Calculated properties

Within PET-OMat-S (machine-learned potential), GePdPtSi (Pm, no. 6) (1 + 1 superlattice) is found to have a bulk modulus of 143 GPa.
Within PET-MAD-S 1.6+D3(BJ) (machine-learned potential), BaCa₂Cl₂N₂Sr (R3m, no. 160) (1 + 1 superlattice) is found to have a bulk modulus of 55 GPa.
NbSbTe₈ (P422, no. 89) (1 + 1 superlattice) was studied in PET-OMat-S (machine-learned potential), where its bulk modulus equals 18 GPa.
Within MACE-MPA-0 (machine-learned potential), Pb3CdTe2Se2 (P21/m) (2 + 2 superlattice) is found to have a bulk modulus of 38 GPa.
Within SevenNet-l3i5 (machine-learned potential), Co₃Ni (Imm2, no. 44) is found to have a bulk modulus of 154 GPa.
Within PBE, ClRb (Pm3̄m, no. 221) is found to have a bulk modulus of 17 GPa. As measured, it has a bulk modulus of 18.2 GPa (CsCl structure, high-pressure phase, equation-of-state fit extrapolated to zero pressure, high-pressure X-ray diffraction).
Within rev-vdW-DF2, S₂Se₂TaW (P6̄m2, no. 187) (2 + 2 superlattice) is found to have a bulk modulus of 53 GPa.
Within PBE, Al4P3As (Amm2) is found to have a bulk modulus of 79 GPa.
Hg₄SSe₂Te (P3m1, no. 156) (1 + 1 superlattice) was studied in Stillinger-Weber (force field), where its bulk modulus equals 51 GPa.
Within MACE-MPA-0 (machine-learned potential), As₂SSc₂SeZr (Pmmm, no. 47) (1 + 1 superlattice) is found to have a bulk modulus of 78 GPa.
Within PBE+D3(BJ), MoSTe (R3m) is found to have a bulk modulus of 60 GPa.
Within PET-OMat-S (machine-learned potential), Al6SnAu (P4/mmm) (1 + 1 superlattice) is found to have a bulk modulus of 68 GPa.
Al₂AsIn₂P₂Sb (Pmm2, no. 25) (1 + 1 superlattice) was studied in PET-OMat-S (machine-learned potential), where its bulk modulus equals 57 GPa.
RbAgY2F8 (P21/m) (2 + 2 superlattice) was studied in SevenNet-l3i5+D3(BJ) (machine-learned potential), where its bulk modulus equals 60 GPa.
Within PET-OMat-S (machine-learned potential), AgPb (P4/mmm, no. 123) (1 + 1 superlattice) (remark: doubtful) is found to have a bulk modulus of 47 GPa.
Within SevenNet-l3i5 (machine-learned potential), AlAs₂BGa₂N₂ (Pm, no. 6) (1 + 1 superlattice) is found to have a bulk modulus of 74 GPa.
Within MACE-MPA-0 (machine-learned potential), Ru₂TaTi (P4/mmm, no. 123) is found to have a bulk modulus of 225 GPa.
Within PBE, HgInNaSr (P4/mmm, no. 123) (2 + 2 superlattice) is found to have a bulk modulus of 23 GPa.
Within SevenNet-l3i5 (machine-learned potential), CuGe₂Ni₂ (Pmma, no. 51) is found to have a bulk modulus of 142 GPa.
AgAuCuIn (P4/mmm, no. 123) (1 + 1 superlattice) was studied in PET-MAD-S 1.6 (machine-learned potential), where its bulk modulus equals 96 GPa.
PtNi2Cu (P3m1) was studied in EAM (force field), where its bulk modulus equals 156 GPa.
Within PET-OMat-S (machine-learned potential), In₂MnNi (P4/mmm, no. 123) is found to have a bulk modulus of 75 GPa.
Within PET-MAD-S 1.6 (machine-learned potential), BrNTh (P4/nmm, no. 129) is found to have a bulk modulus of 53 GPa.
ZnHfO3 (R-3c) was studied in MACE-MPA-0 (machine-learned potential), where its bulk modulus equals 187 GPa.
Within LDA, BrClCuLi (Pm, no. 6) (1 + 1 superlattice) is found to have a bulk modulus of 40 GPa.
Within SevenNet-l3i5 (machine-learned potential), Co6NiPd (Pmm2) (1 + 1 superlattice) is found to have a bulk modulus of 187 GPa.
Within MEAM (force field), Co₂MnNi (P3m1, no. 156) is found to have a bulk modulus of 185 GPa.
Within PET-OMat-S+D3(BJ) (machine-learned potential), 3R-MoSSe is found to have a bulk modulus of 60 GPa.
rutile SnO2 (P42/mnm) was studied in rigid-ion Morse (force field), where its bulk modulus equals 214 GPa. In experiments on it, the bulk modulus is 212.3 GPa (adiabatic).
CoFe₂Mn₂NiPt₂ (Pc, no. 7) (2 + 2 superlattice) was studied in MACE-MPA-0 (machine-learned potential), where its bulk modulus equals 139 GPa.
Al2SbAs (P-4m2) (1 + 1 superlattice) was studied in r2SCAN, where its bulk modulus equals 64 GPa.
HfN₂Sc (P4/mmm, no. 123) (3 + 3 superlattice) was studied in PBE, where its bulk modulus equals 231 GPa.